First-principles data

ZnO, As substituting for O (AsO)
functional: DD-RSH-CAM
remark: a further charge may be stable; this method missed its lab check
highest stable charge: 3 e
lowest stable charge: -1 e

monoclinic Ga$_2$O$_3$, N–H defect pair ($\mathrm{N_{O}}$–$\mathrm{H_{i}}$), charge +1, spin 1/2, on the O site with 3 Ga at a mean 1.87 Å, about C1 symmetry, nucleus: Ga with 3 O at 1.83 to 1.87 Å and 1 N at 1.89 Å, 1.89 Å from the atom with the most spin
functional: r2SCAN on HSE06 geometries
remark: this charge is never the stable one; the isotropic part lacks core polarization; in a test radical the isotropic part was over 25% off the all-electron value
isotropic ⁶⁹Ga hyperfine coupling a: -127 MHz
axial ⁶⁹Ga hyperfine coupling b (A∥ = a + 2b): 3.02 MHz

CaMgSi$_2$O$_6$ glass, reaction Ca-O + H2O → Ca-OH + H-O of one molecule with one Ca-O bond, at one 2.56 Å bond picked as typical, with the attacked Ca bonded to 7 O, and the leaving O to 1 Si, 1 Mg and 2 Ca at angles of 92°, 93° and 96° to the bond
functional: r2SCAN+rVV10
remark: a learned potential made the glass; other bonds change too; the molecule falls apart with no barrier
zero-point correction to the reaction energy (from the free gas and the empty glass): 0.13 eV

clean Cu(111) surface, surface Cu atom (bonded to 9 Cu, and to Cl of the adsorbate; level with the adsorbate-free surface's top heavy atom; one of 3 alike) beside reacted SiMe2Cl2 (split into C2H6ClSi (on Cu) and Cl (on Cu)), θ = 1.14 nm⁻²
functional: RPBE ΔSCF on r2SCAN+rVV10 geometries
remark: its lab check passed, but had no case like this; other products may be lower
core-level Cu 2p3/2 binding energy (from the Fermi level, calibrated to one measured line): 932.60 eV
core-level Cu 2p3/2 binding-energy shift (relative to the substrate's own line): -0.21 eV

CH$_2$F$_2$ adsorbed on the clean α-Al$_2$O$_3$(0001) surface, adsorbed without dissociation, 0.73/nm²
functional: HSE06-D3//r2SCAN+rVV10
remark: not checked against measurements
adsorption energy (negative if bound): -0.87 eV

reaction MoCp(CO)2(NO)(g) + 1/6 (CH3)3CNH2(g) → Mo(s) + 1/6 CH3C(CH2)CH3(g) + 11/8 CH2CHCCH(g) + 3/2 CO2(g) + 7/12 N2(g)
functional: CCSD(T) with measured sublimation enthalpies
reaction enthalpy at 298 K: 0.48 eV

H–Si(111) (one H on each surface Si), ordered monolayer of the alkyne C6H10 (Si-H* + R-C≡CH → Si-CH=CHR*, R = butyl), 3.13 molecules/nm², 2 per cell
functional: BEEF-vdW on rev-vdW-DF2 geometries
remark: this kind of calculation missed its lab check; such changes were mostly too negative
change in work function on coating (the step in the vacuum level, with no band bending): -0.82 eV

amorphous InGaZnO_x (In/Ga/Zn molar ratio 10/1/1), In atom (with a share of the trapped electrons; neighbours O at 2.05, 2.15 and 2.28 Å; nearest metal In at 2.88 Å; 1.3 Å from the defect) at an O vacancy (charge 0; the missing O was bonded to 3 In; nearest metals In at 1.3 Å, In at 1.9 Å, In at 2.5 Å, In at 3.6 Å and In at 3.6 Å)
functional: r2SCAN
remark: such values missed their lab check, which had only other elements; a learned potential made the glass; includes a lasting rearrangement of the glass
quadrupole coupling C_Q of ¹¹⁵In: 301 MHz
field-gradient asymmetry η: 0.37